{"compound": "(110) MgHg3Te4 surface", "space_group": "P-43m, no. 215", "system": "terminated by Hg2Te2 over MgHgTe2, from the bulk band edges", "method": "HSE06", "conduction band minimum below the vacuum level [eV]": 4.81}
{"compound": "NaAu(IO3)4", "space_group": "P1, no. 1", "system": "interstitial hydrogen atom (H_i)", "method": "r²SCAN with HSE06 band edges", "number of unpaired electrons in the +1 charge state": 0.00, "number of unpaired electrons in the 0 charge state": 1, "number of unpaired electrons in the -1 charge state": 0.00}